First-principles data

[PBEsol] SrBa4O5 (C2/m, no. 12): formation enthalpy = -2.67 eV per atom
[LDA] HfZr2Ru4Ge4 (Immm) (remark: doubtful: it includes the strain energy of another functional's geometry): formation enthalpy = -0.58 eV per atom
[RPA@r2SCAN] CdTaNO2 (P4mm, no. 99): formation enthalpy = -1.54 eV per atom
[SCAN] Hf2Nb2C3 (C2/m, no. 12) (remark: doubtful: it includes the strain energy of another functional's geometry): formation enthalpy = -0.88 eV per atom
[TM] HfCo8 (I4/mmm, no. 139), spins ferromagnetic (remark: doubtful: it includes the strain energy of another functional's geometry): formation enthalpy = -0.05 eV per atom
[PBEsol] HfPdSb (P-62m, no. 189): formation enthalpy = -0.60 eV per atom
[PBEsol+D3(BJ)] CdHgZn2Te4 (Amm2), Cm order with 46% unlike pairs (remark: doubtful: it includes the strain energy of another functional's geometry): formation enthalpy = -0.21 eV per atom
[AM05] Sr4ZnO5 (I4/m, no. 87) (remark: doubtful: it includes the strain energy of another functional's geometry): formation enthalpy = -2.31 eV per atom
[OFR2] CaYB2Se6 (R-3, no. 148): formation enthalpy = -0.84 eV per atom
[PBEsol] Cs2CrF5 (P4/mmm, no. 123): formation enthalpy = -2.81 eV per atom
[PBEsol] NaReO4 (I41/amd): formation enthalpy = -1.74 eV per atom [experimental value: NaReO4 (I41/a): formation enthalpy = -1042 kJ/mol (298.15 K)]
[PET-OMat-S (machine-learned potential)] RuCo2Ni (Cm, no. 8): formation enthalpy = 0.13 eV per atom
[r²SCAN] ZnNi5 (R32, no. 155): formation enthalpy = -0.03 eV per atom
[SG4] Y2Au6Al (C2/m, no. 12): formation enthalpy = -0.64 eV per atom
[LAK] Sr4Mg4SnPb3 (Pm, no. 6) (remark: doubtful: it includes the strain energy of another functional's geometry): formation enthalpy = -0.46 eV per atom
[LDA] NaCuSe (P63/mmc, no. 194): formation enthalpy = -0.61 eV per atom
[MS-PBEl] Zn2GaAl (Pmma, no. 51) (remark: doubtful: it includes the strain energy of another functional's geometry): formation enthalpy = 0.01 eV per atom
[HSE06] TaNi2Si2 (I4/mmm, no. 139) (remark: doubtful: it includes the strain energy of another functional's geometry): formation enthalpy = -0.57 eV per atom
[PBE] Zr4Co3As6P2 (P-4m2): formation enthalpy = -0.78 eV per atom
[PBEsol] K2NbRuO6 (Fm-3m, no. 225): formation enthalpy = -1.98 eV per atom
[LDA] AuCuBi2O2S2 (P-4m2, no. 115): formation enthalpy = -0.74 eV per atom
[r²SCAN] CrIn (Fd-3m): formation enthalpy = 0.21 eV per atom
[TM] cubic germanium(II) selenide (remark: doubtful: it includes the strain energy of another functional's geometry): formation enthalpy = -0.19 eV per atom [experimental value: GeSe (Pnma): formation enthalpy = -50.3 kJ/mol (298.15 K, fluorine combustion calorimetry)]
[rev-vdW-DF2] HfZrMoSe6 (R3): formation enthalpy = -0.99 eV per atom
[r2SCAN-L] PaAsTe (P4/nmm) (remark: doubtful: it includes the strain energy of another functional's geometry): formation enthalpy = -0.98 eV per atom
[r²SCAN] Mn7S2Te5 (R3m): formation enthalpy = -0.65 eV per atom
[PET-OMAD-S (machine-learned potential)] B4P3Bi (I-42m, no. 121): formation enthalpy = -0.04 eV per atom
[PBEsol] SrP2 (P21/m, no. 11): formation enthalpy = -0.76 eV per atom
[MS2] Mg2TeO5 (C2/c, no. 15) (remark: doubtful: it includes the strain energy of another functional's geometry): formation enthalpy = -2.15 eV per atom
[PET-OMAD-S+D3(BJ) (machine-learned potential)] Ca4Zn2As2BiSb (Cm, no. 8): formation enthalpy = -0.88 eV per atom
[PET-OMat-S (machine-learned potential)] Ga3N2Sb (R3, no. 146): formation enthalpy = -0.01 eV per atom
[r²SCAN] InSbSe4 (P-1, no. 2) (remark: doubtful: it includes the strain energy of another functional's geometry): formation enthalpy = -0.30 eV per atom